Calculated properties

formula, space group, case, theory, remark, result
MgSiO3, R32, "neutral V_Mg, 40-atom host supercell", DFT (PBEsol), -, M_tot per cell 2 Bohr magnetons; largest local magnetic moment (spin contribution) 0.304 Bohr magnetons
GeSb2SeTe3, -, "neutral V_Ge in a sheet, 28-atom host supercell", r2SCAN meta-GGA, "doubtful: the moment doesn't fit the electron count, so bands are partly filled on this k-mesh", M_tot per cell 1.524 Bohr magnetons; largest local magnetic moment (spin contribution) 0.271 Bohr magnetons
Sn3S2Se4, P-3m1, "P_S, 12.5% P doping", rev-vdW-DF2, "doubtful: the moment doesn't fit the electron count, so bands are partly filled on this k-mesh", M_tot per cell 0.778 Bohr magnetons; largest local magnetic moment (spin contribution) 0.143 Bohr magnetons
LiZnP, F-43m, "neutral Li vacancy, 24-atom cell", DFT-LDA, doubtful, M_tot per cell 0.319 Bohr magnetons; largest local magnetic moment (spin contribution) 0.021 Bohr magnetons
Bi4Si3O12, I-43d, "neutral Si-on-Bi antisite, 38-atom cell", r2SCAN meta-GGA, -, M_tot per cell 1 Bohr magnetons; largest local magnetic moment (spin contribution) 0.340 Bohr magnetons
BaSr2Ti3O9, P-3m1, "neutral V_Ti (site 1 of 2), 30-atom host supercell", DFT (PBEsol), -, M_tot per cell 3.999 Bohr magnetons; largest local magnetic moment (spin contribution) 0.529 Bohr magnetons
ordered BaHf0.5Zr0.5O3, P4/mmm, "F_O (next to 1 Hf and 1 Zr), 8.33% F doping", r²SCAN+D3(BJ), doubtful, M_tot per cell 0.281 Bohr magnetons; largest local magnetic moment (spin contribution) 0.036 Bohr magnetons
spinel MgIn2O4, -, "neutral V_In, 28-atom host supercell", DFT (PBE), doubtful, M_tot per cell 2.999 Bohr magnetons
Hf3S4Se2, P-3m1, "neutral V_S (site 2 of 2), 36-atom host supercell", PBE+D3(BJ), "doubtful: the moment doesn't fit the electron count, so bands are partly filled on this k-mesh", M_tot per cell 1.224 Bohr magnetons; largest local magnetic moment (spin contribution) 0.159 Bohr magnetons
rock-salt MgS, -, "neutral V_Mg, 54-atom host supercell", PBE0, doubtful, M_tot per cell 2 Bohr magnetons
hexagonal LiIO3, -, "neutral Li_I, 30-atom host supercell", SCAN, -, M_tot per cell 2 Bohr magnetons; largest local magnetic moment (spin contribution) 0.210 Bohr magnetons
In4Te2SeS, P3m1, "P substituting for Se, 1 in 4", PBE+D3(BJ), "doubtful: the moment doesn't fit the electron count, so bands are partly filled on this k-mesh", M_tot per cell 0.555 Bohr magnetons; largest local magnetic moment (spin contribution) 0.040 Bohr magnetons